Computed values

| Formula | System | Functional | Minimum Si–O bond length [angstrom] | Maximum Si–O bond length [angstrom] | Height h above the top non-H atom of the adsorbate-free slab [angstrom] |
|---|---|---|---|---|---|
| β-Si3N4(0001) with 6.0 NH2 and 6.0 NH per nm² | Si atom (in a molecule with no bond to the surface; bonded to 4 O) of intact adsorbed Si(OEt)4, coverage 0.67 per nm² | r²SCAN+rVV10 | 1.62 | 1.63 | 3.5 |